Simulation summary

[r2SCAN+rVV10] InGaCl4 (Pnna, No. 52): density = 3.18 g/cm3, energy above the lowest-energy combination of other phases = -16 meV atom⁻¹, cohesive energy = 3.13 eV per atom
[r2SCAN meta-GGA] Li5NiCuSi2 (P3m1): density = 3.19 g/cm3, energy above the lowest-energy combination of other phases = 71 meV atom⁻¹, cohesive energy = 3.11 eV per atom, density of states at the Fermi energy = 0.31 per eV per atom
[r2SCAN meta-GGA] Li5Sn (P6/mmm, No. 191): density = 2.33 g/cm3, energy above the lowest-energy combination of other phases = 29 meV atom⁻¹, cohesive energy = 2.17 eV per atom, density of states at the Fermi energy = 0.42 per eV per atom
[r2SCAN+D4] WS2 (tungsten disulphide) (P-6m2, No. 187): density = 6.91 g/cm3, energy above the lowest-energy combination of other phases = 22 meV atom⁻¹; vs measured: WS2 (hexagonal, P63/mmc): density 7.6 g/cm³ (298 K)
[r2SCAN+rVV10] HgInSbTe (R3m, No. 160): density = 6.73 g/cm3, energy above the lowest-energy combination of other phases = 25 meV atom⁻¹, cohesive energy = 2.35 eV per atom, density of states at the Fermi energy = 0.00 per eV per atom
[r2SCAN meta-GGA] ThIrSn (P4/nmm, No. 129): density = 12.28 g/cm3, energy above the lowest-energy combination of other phases = 309 meV atom⁻¹, cohesive energy = 6.10 eV per atom, density of states at the Fermi energy = 0.58 per eV per atom
[r2SCAN meta-GGA] ScGeH (Cmcm, No. 63): density = 4.98 g/cm3, energy above the lowest-energy combination of other phases = 35 meV atom⁻¹, cohesive energy = 4.05 eV per atom, density of states at the Fermi energy = 0.23 per eV per atom
[r2SCAN meta-GGA] TiNbSe4 (P2/m, No. 10): density = 5.47 g/cm3, energy above the lowest-energy combination of other phases = 29 meV atom⁻¹, cohesive energy = 4.66 eV per atom, density of states at the Fermi energy = 0.42 per eV per atom
[r2SCAN+rVV10] LiYSe2 (Cm, No. 8): density = 4.59 g/cm3, energy above the lowest-energy combination of other phases = 17 meV atom⁻¹, cohesive energy = 4.79 eV per atom
[r2SCAN+D4] SiNCl (Pmmn, No. 59): density = 2.68 g/cm3, energy above the lowest-energy combination of other phases = 275 meV atom⁻¹
[vdW-DF3-opt2] ZrI2 (zirconium diiodide) (R3m, No. 160): density = 6.32 g/cm3, energy above the lowest-energy combination of other phases = 13 meV atom⁻¹
[r2SCAN meta-GGA] Hg3Te2I2 (C2, No. 5): density = 7.01 g/cm3, energy above the lowest-energy combination of other phases = -49 meV atom⁻¹, cohesive energy = 1.52 eV per atom; vs measured: Hg3Te2I2 (monoclinic, C2/c): density 7.508 g/cm³ (calculated from X-ray cell)
[r2SCAN meta-GGA] SrN (strontium mononitride) (C2/m, No. 12): density = 3.95 g/cm3, energy above the lowest-energy combination of other phases = -29 meV atom⁻¹, cohesive energy = 3.97 eV per atom
[r2SCAN+rVV10] ZnInGaTe4 (I-4, No. 82): density = 5.69 g/cm3, energy above the lowest-energy combination of other phases = 4 meV atom⁻¹, cohesive energy = 2.94 eV per atom
[DFT (PBE)] NbIrB (Pnma, No. 62): density = 12.92 g/cm3, energy above the lowest-energy combination of other phases = 121 meV atom⁻¹, cohesive energy = 7.45 eV per atom, density of states at the Fermi energy = 0.58 per eV per atom
[r2SCAN+rVV10] Nb3SBr7 (P3m1): density = 5.22 g/cm3, energy above the lowest-energy combination of other phases = -52 meV atom⁻¹, cohesive energy = 4.27 eV per atom
[r2SCAN+rVV10] BiSbOS2 (P21/m): density = 6.48 g/cm3, energy above the lowest-energy combination of other phases = 19 meV atom⁻¹, cohesive energy = 3.61 eV per atom
[DFT (PBEsol)] ZrGe (zirconium monogermanide) (Fm-3m, No. 225): density = 6.87 g/cm3, density of states at the Fermi energy = 0.23 per eV per atom
[r2SCAN meta-GGA] allabogdanite (diiron phosphide) (Pnma, No. 62): density = 7.12 g/cm3, energy above the lowest-energy combination of other phases = 7 meV atom⁻¹, cohesive energy = 4.56 eV per atom, density of states at the Fermi energy = 0.23 per eV per atom; vs measured: density 6.86 g/cm³ (allabogdanite)
[r2SCAN+rVV10] NaBeF3 (sodium trifluoroberyllate) (C2/c, No. 15): density = 2.58 g/cm3, cohesive energy = 4.84 eV per atom
[r2SCAN meta-GGA] TiBi (P4/nmm, No. 129): density = 8.46 g/cm3, energy above the lowest-energy combination of other phases = 24 meV atom⁻¹, cohesive energy = 3.70 eV per atom, density of states at the Fermi energy = 0.67 per eV per atom
[DFT (PBEsol)] NbSe (niobium monoselenide) (P-6m2, No. 187): density = 8.24 g/cm3, density of states at the Fermi energy = 0.69 per eV per atom
[r2SCAN meta-GGA] CsO3 (cesium ozonide) (C2/m, No. 12): density = 3.66 g/cm3, cohesive energy = 2.88 eV per atom
[r2SCAN+rVV10] BaSrTiO4 (I4mm): density = 5.57 g/cm3, energy above the lowest-energy combination of other phases = 12 meV atom⁻¹, cohesive energy = 6.29 eV per atom
[r2SCAN+rVV10] Tl2CaSnTe4 (I-42m, No. 121): density = 6.66 g/cm3, cohesive energy = 3.22 eV per atom
[r2SCAN meta-GGA] NdOs2B2 (Fddd, No. 70): density = 12.04 g/cm3, energy above the lowest-energy combination of other phases = -52 meV atom⁻¹, density of states at the Fermi energy = 0.34 per eV per atom
[r2SCAN+rVV10] ScNbO2F4 (Amm2): density = 3.23 g/cm3, cohesive energy = 6.15 eV per atom
[r2SCAN+rVV10] Na3AgS2 (Ibam): density = 2.94 g/cm3, energy above the lowest-energy combination of other phases = -6 meV atom⁻¹, cohesive energy = 3.13 eV per atom
[r2SCAN+rVV10] NaAsTe2 (R-3m, No. 166): density = 5.21 g/cm3, cohesive energy = 2.71 eV per atom
[r2SCAN+rVV10] AuIn4 (P4/mcc, No. 124): density = 8.93 g/cm3, cohesive energy = 2.98 eV per atom, density of states at the Fermi energy = 0.363 per eV per atom
[r2SCAN+rVV10] Ba2GeSiO6 (Cm): density = 4.78 g/cm3, energy above the lowest-energy combination of other phases = 26 meV atom⁻¹, cohesive energy = 5.93 eV per atom
[DFT (PBEsol)] PbMo2O6 (Fm-3m, No. 225): density = 7.05 g/cm3, density of states at the Fermi energy = 0.25 per eV per atom